DFT results

RPBE//rev-vdW-DF2 predicts that the surface reaction cyclo[CH(SiI2)CHCHCHCH]* → cyclo[CH(SiI)CHCHCHCH]* + I* over the Si-terminated (10-12) plane of NbSi2 (remark: a bond is so stretched that an adsorbate may be little more than its pieces) has an Ea from the adsorbed reactant of 0.08 eV. transition-state theory on optB88-vdW//r²SCAN+rVV10 gives the reaction HfCl4 → HfCl4 (which only trades Cl with the surface, and is left with no bond to it) on Cl-terminated Si(100)-(2×1), one Cl per surface dimer atom (1.18 nm² cell, gas at 10 Pa) (remark: r2SCAN+rVV10 missed its lab check on sticking probabilities; a product has no bond to the surface, and might desorb) a log10 of the back-reaction rate constant in s⁻¹ at 250 °C of 3.7. HSE06 predicts that Co_i in monoclinic HfO2 (net spin 0 μB at charge -1 and 1 μB at charge -2) (remark: a lower electronic state was found; one charge is never the lowest (negative U); from an extrapolated curve; such values missed their lab check) has a relaxation energy in charge state -2, from the equilibrium geometry of charge state -1 of 2.45 eV. ωB97M-V//ωB97X-D3(BJ) gives electron-impact dissociative attachment of COCl2 gas forming ClCO and Cl⁻ (remark: not checked against measurements) a thermochemical threshold at 0 K of -0.29 eV. HSE06 predicts that Sb_Cd in hexagonal CdS (remark: a charge may not be stable) has a zero-phonon energy for electron capture at a centre of charge +2 of 1.78 eV, a reorganization energy for electron capture by the q = +2 defect of 0.50 eV, an average phonon energy ⟨ħω⟩ for electron trapping at a defect of charge +2 of 37 meV, a lower-bound estimate of the Huang–Rhys parameter S for electron trapping in charge state +2 of 13.7, a classical barrier for nonradiative electron capture in the +2 charge state of 0.81 eV and an Eem (radiative e⁻ capture, initial charge +2) of 1.27 eV. r²SCAN predicts that an O atom (bonded to 2 In and 1 Zn; 3.31 Å from the defect) at an O vacancy (charge 0; the missing O was bonded to 3 In; nearest metals In at 1.8 Å, In at 2.3 Å, In at 2.3 Å, Ga at 3.6 Å and Zn at 3.6 Å) in low-density amorphous InGaZnO4 (5.53 g/cm³) (remark: not checked against measurements; a learned potential made the glass; with the core hole its sign may differ) has an initial-state ΔBE(O 1s) vs. the O mean in the defect-free film of -0.11 eV and a change in the atom's initial-state O 1s binding energy on introducing the defect of 0.12 eV. r²SCAN with HSE06 band edges gives Fe_Ge in alpha-quartz GeO2 (P3121, No. 152) (remark: a further charge may be stable; this method missed its lab check) a lowest charge state that is stable of -1 e. a mean-field microkinetic model on r²SCAN+rVV10//rev-vdW-DF2 (worse than guessing on published processes) gives thermal ALD of Al3Sc on Al/Sc-terminated Al3Sc(111) from ScCl3, then Al(CH3CH(CH2)CH3)3 (doses: 10 Pa for 2 s then 100 Pa for 10 s, with 5 s purges) (remark: this model missed its lab check; no growth of Al3Sc; that may be false, as this functional puts deposition too far uphill) a net Al deposition per ALD cycle at 100 °C of 0.00 atoms/nm² and a net Sc deposition per ALD cycle at 100 °C of 0.00 atoms/nm². PBEsol (partly with r²SCAN force constants) + T-matrix and Boltzmann transport gives H_i in zinc blende Ge0.5Si0.5 (F-43m, No. 216) (ordered model, charge +1, no free-carrier scattering, 1e20 defects/cm³) (remark: the same calculation in r2SCAN missed its lab check on dopants that give free carriers; the real, disordered material conducts heat much less well; rough, as an atom is too loosely held to be harmonic) a lattice thermal conductivity at room temperature with a boundary scattering length of 20 nm of 8.34 W m-1 K-1, a lattice thermal conductivity at room temperature with a boundary scattering length of 100 nm of 18.9 W m-1 K-1 and a lattice thermal conductivity at room temperature with a boundary scattering length of 1000 nm of 37.0 W m-1 K-1. r²SCAN gives CrB-type ScSi (remark: not checked against measurements) an areal ballistic conductance for transport normal to the (111) plane of 0.608 ×10¹⁵ S/m² and a ballistic conductance per area, mean over all planes of 0.501 ×10¹⁵ S/m². RPBE ΔSCF on r²SCAN+rVV10 geometries predicts that a W atom (in Cl3W; bonded to 3 Cl, and to 3 W of the surface) of reacted WCl5 (split into Cl3W (on W) and 2 × Cl (on W)) on bare W(110) surface (coverage 0.88 per nm²) (remark: not checked against measurements; other products may be lower; less sure for a transition metal in a compound) has a ΔBE(W 4f7/2) vs. W bonded to 6 F in gas-phase WF6, after adding the work function Φ of the adsorbate-free surface of -9.10 eV. HSE06 predicts that Y_Si in beta-Si3N4 (charge +1, spin 1, about Cs symmetry, nucleus: N with 3 Si at 1.73 to 1.75 Å, 2.59 Å from the atom with the most spin) has an isotropic part of the nitrogen-14 hyperfine tensor of 6.01 MHz, a nitrogen-14 anisotropic hyperfine parameter (A∥ − a)/2 of 3.17 MHz, an e²Qq/h (¹⁴N) of -1.79 MHz, a quadrupole asymmetry parameter of 0.02, a net spin within the atom's Voronoi cell of 0.111 electrons and a spin-up minus spin-down s occupation in the atom's PAW sphere of 0.006 electrons. r²SCAN gives an O vacancy with added H near the interface of amorphous Al2O3 on amorphous InGaZnO4 (1.5 Å into the amorphous InGaZnO4 from interface 1) (remark: one site in one model; shallow levels aren't counted; the passivant doesn't stay bonded at the defect; a nearby site is lower; a lower state of another sort isn't counted) a thermodynamically stable charge state for all Fermi levels in the gap of amorphous InGaZnO4 of 3 e. r²SCAN predicts that amorphous In-Ga oxide (In:Ga = 1:2) (remark: a learned potential made the glass) has an average In-O bond length of 2.176 angstrom, an average Ga-O bond length of 1.907 angstrom, a mean In coordination number of 5.50, a mean Ga coordination number of 4.51 and a mean O coordination number of 3.23. HSE06+rVV10 on r²SCAN+rVV10 geometries gives one Au atom on free-standing monolayer 1H-MoSe2 with a vacancy of one Mo and three of its Se neighbours (cut from the upper face) (remark: not checked against measurements; a trap on the path costs more to leave; from below, a trap on the path costs more to leave; leaving the opening costs more) an energy barrier for penetration through the sheet from above, measured from the landing site of 0.05 eV. RPBE//rev-vdW-DF2 predicts that the reaction Ru(acac)2(CO)2(g) + 2 SiH(CH3)3(g) → Ru(s) + 2 SiH3OC(CH3)(CHC(CH3)(O))(g) + 7/2 C2H4(g) + CO2(g) (acac: acetylacetonate) (remark: this method missed its lab check, putting depositions too far uphill) has a reaction energy from total electronic energies of 4.50 eV, a Gibbs free energy of reaction at 200 °C and 1 bar partial pressure of each gas of 1.73 eV, a Gibbs free energy of reaction at 300 °C and 1 bar partial pressure of each gas of 1.24 eV and a Gibbs free energy of reaction at 400 °C and 1 bar partial pressure of each gas of 0.75 eV. B2GP-PLYP-D3(BJ)//ωB97X-D3(BJ) gives the gas-phase dissociative electron attachment e⁻ + SnHEt3 → SnHEt2⁻ + C2H5 (remark: not checked against measurements) a thermochemical threshold at 0 K of 1.08 eV. r²SCAN predicts that Al_C in β-SiC (charge +1, 2 unpaired electrons) (remark: rough, as its electronic state depends on the k-points) has an off-centre shift of aluminum relative to the lattice site of 0.05 angstrom. ωB97M-V//ωB97X-D3(BJ) predicts that the gas-phase dissociation NiO → Ni + O (remark: not checked against measurements; unsure, as CCSD(T) disagrees; the double hybrid and the other functionals disagree) has a dissociation energy at 0 K of 3.64 eV. PBE0-D3(BJ)//ωB97X-D3(BJ) gives the gas-phase dissociative ionization e⁻ + SnMe2(NH2) → SnMe2 + NH2⁺ + 2 e⁻ (remark: not checked against measurements) a thermochemical threshold at 0 K of 13.21 eV. r²SCAN predicts that the (Sn_In–O_i) defect complex in c-In2O3 (charge -1, on the In site with 6 O at 2.13 to 2.23 Å, atom: O with 1 Sn at 2.06 Å, 3 In at 2.15 to 2.31 Å and 6 O at 2.49 to 2.65 Å, part of the defect) has a net Bader charge on O in the ground state of -1.27 e and a defect-induced change in the Bader charge on oxygen of 0.02 e. harmonic transition-state theory on optB88-vdW//rev-vdW-DF2 predicts that the bond-breaking step that turns adsorbed Ti(NH3)I4 into adsorbed Ti(NH2)I4 plus hydrogen adatom on N/Ti-terminated TiN(100) (remark: the same calculation in rev-vdW-DF2 missed its lab check on barriers) has a log10(kf/s⁻¹) at 200 °C of -3.8, a log10(kf/s⁻¹) at 300 °C of -1.1, a log10(kf/s⁻¹) at 400 °C of 0.9 and a log₁₀(k_−1/s⁻¹), reverse step, per site with θ = 1 for each reacting adsorbate, T = 300 °C of 4.2. PBEsol predicts that Gd-doped, O-deficient tetragonal HfO2 (P42/nmc) with Gd on 6.25% of cation sites and compensating vacancies on 1.56% of O sites (stress-free, one quasi-random Hf30Gd2O63 cell) (remark: not checked against measurements; 4f levels left out) has a calculated Eg (counting any defect levels) of 4.4 eV. r²SCAN+rVV10 gives Ruddlesden-Popper Sr4Ti3O10 ((001) film clamped to the lattice of SrRuO3, space group I4/mmm, the ideal Ruddlesden-Popper cell's axes a ≤ b) (remark: this method missed its lab check; functionals disagree on whether it's polar; r2SCAN+rVV10 missed a lab check of how strain shifts anatase's soft mode) a soft-mode frequency (E ∥ a) of 42 cm-1, a soft-mode wavenumber along b of 42 cm-1, a soft TO mode frequency for E ∥ c of 181 cm-1, a relative contribution of the soft mode to the lattice dielectric constant along a of 0.49, a proportion of the ionic dielectric response along b arising from the soft phonon of 0.49 and a proportion of the ionic dielectric response along c arising from the soft phonon of 0.29. PBE0-D3(BJ) predicts that the gas-phase reaction InCl2Br → InClBr + Cl (remark: not checked against measurements) has a bond dissociation energy at 298 K (as an enthalpy) of 350.3 kJ mol⁻¹ and a ΔS(298 K, 1 bar) for the reaction of 138 J/(mol K). optB88-vdW//rev-vdW-DF2 gives SiFI3 on MnP-type RhSi(011), Si-terminated, in the b < a < c axis setting (remark: the same calculation in rev-vdW-DF2 missed its lab check; some starts fell apart, so it may be short-lived) an adsorption energy E_ads (negative = bound) of -0.98 eV and an E_form using HF, SiH4, HI and H2 gases as references of -4.25 eV. r²SCAN predicts that S_i in cubic Nb (Im-3m, No. 229) has a point-defect relaxation volume from a 216-site supercell calculation of 19.7 Å^3, a minimum interatomic distance between the defect atom and Nb of 2.27 angstrom and a net atomic charge of the S defect atom from Bader analysis of -1.60 e. CCSD(T)//ωB97X-D3(BJ) gives the gas-phase dissociative electron attachment e⁻ + AlMe2Br → AlMeBr + CH3⁻ (remark: not checked against measurements) a thermochemical threshold at 0 K of 3.47 eV. r²SCAN+rVV10 gives w-Al0.833Sc0.083Y0.083N with a 180° domain wall on (10-10) (the zigzag inversion boundary IDB*, one random arrangement of 216 sites) (remark: not checked against measurements) a domain-wall energy of 197 mJ/m² and a mean ΔEDW,mig (flat wall, single step) of 491 mJ/m². optB88-vdW//rev-vdW-DF2 gives adsorbed CH2OH on Mo(110) with preadsorbed N(CH3)2 at 4.5 per nm² (1.12 nm² cell) (remark: the same calculation in rev-vdW-DF2 missed its lab check on clean surfaces; the layer rearranges into a higher form than its reference, and a lower one may exist) a formation energy taking CH4(g), H2O(g) and H2(g) as reference states of 1.10 eV and a shift in adsorption energy vs. the clean surface (positive if weaker) of 0.61 eV. PBEsol predicts that the Σ17 (223)[1-10] symmetric tilt grain boundary in CsCl-type RhAl (remark: not checked against measurements) has a work of separation into two free surfaces of 3.36 J/m^2. ωB97M-V//ωB97X-D3(BJ) predicts that gaseous CoCl2(AsH3)⁺ (quintet, cation of: (arsine)dichlorocobalt) (remark: the triplet is spin-contaminated, so the true gap may differ much; a ground state's spin is unsure) has a ΔE_elec(triplet − quintet) of -0.03 eV.